1. V_O in a monoclinic-HfO$_2$(001) stack between TiN(111) electrodes, mixed Hf/Ti site (2 Hf, 1 Ti), 2.1 Å from the electrode's outermost plane at interface 1, 6.3×10¹³ cm⁻²: r2SCAN (remark: one site in one model; only its sign was checked against measurements) change in the barrier to electrons at the gate electrode (positive when the effective work function goes up) -0.04 eV
2. an N vacancy in a stack of amorphous ZrO2 between TiN(001) electrodes, 4.2 Å inside the electrode from interface 1, at a site bonded to 6 Ti, 8.6×10¹³ per cm²: HSE06 (remark: one site in one model; the oxide holds a little charge at the Fermi level; only its sign was checked against measurements) change in the barrier to electrons at the gate electrode (positive when the effective work function goes up) -0.06 eV
3. O vacancy in W(110)/a-HfO$_2$/W(110) with Δn_O = +6.2 nm⁻², mixed Hf/W site (1 Hf, 3 W), 1.4 Å from the electrode's outermost plane at interface 2, 8.8×10¹³ cm⁻²: r2SCAN (remark: one site in one model; only its sign was checked against measurements) change in the barrier to electrons at the gate electrode (positive when the effective work function goes up) 0.10 eV
4. Si-for-Ti substitution in a metal-insulator-metal structure (TiN(111) electrodes, orthorhombic Hf$_{0.5}$Zr$_{0.5}$O$_2$, 5.6 excess O per nm²), interface 1, first electrode layer from the oxide, 3 nitrogen and 3 oxygen neighbours, N = 6.3×10¹³ cm⁻²: r2SCAN (remark: one site in one model; the oxide holds a little charge at the Fermi level; only its sign was checked against measurements) change in the barrier to electrons at the gate electrode (positive when the effective work function goes up) -0.04 eV
5. Ti vacancy in a stack of amorphous HfO2 between Ti3AlC(001) electrodes, in the outermost electrode layer at interface 1, site coordinated by 4 Al, 1 C and 1 O, areal density 7.2×10¹³ cm⁻²: PBEsol (remark: one site in one model; includes a wider rearrangement of the stack; the oxide holds a little charge at the Fermi level; only its sign was checked against measurements) change in the barrier to electrons at the gate electrode (positive when the effective work function goes up) 0.14 eV
6. interstitial C in a stack of amorphous Al2O3 between Mo(110) electrodes with 6.2 more O per nm², in the electrode's outer plane at interface 1, 8.9×10¹³ per cm²: LAK (remark: one site in one model; only its sign was checked against measurements) change in the barrier to electrons at the gate electrode (positive when the effective work function goes up) 0.17 eV